First-principles data

1. LiFeHfTiO6 in R3, no. 146: DFT (r2SCAN) elastic Debye temperature 495.2 K
2. La3CSb in P63/mmc, no. 194: HLE17 density of states within about 0.2 eV of the Fermi level 2.019 states/eV per atom
3. Zr2TiSnTe8 in P2/m, I substituting for Te (next to 1 Sn, 1 Ti and 1 Zr), 1 in 16: PET-OMat-S (machine-learned potential) (remark: doubtful: it includes the strain energy of another functional's geometry) substitution energy -0.60 eV
4. Ba3CrN3 in P63/m, no. 176: DFT (r2SCAN) volume 23.4 Å³/atom
5. Ba5Ga in P4/mmm, no. 123: rVV10 volume 50.8 Å³/atom
6. YCoSi in P4/nmm, no. 129, (100) surface, film thickness 9.8 Å: r²SCAN+rVV10 work function 3.42 eV
7. MnPtCu2 in I4/mmm, no. 139, (100) surface, film thickness 7.4 Å: hybrid DFT (HSE06) calculated band gap 0.00 eV
8. Pt6GaAl in P4/mmm, no. 123: MACE-MPA-0 (machine-learned potential) volume 15.2 Å³/atom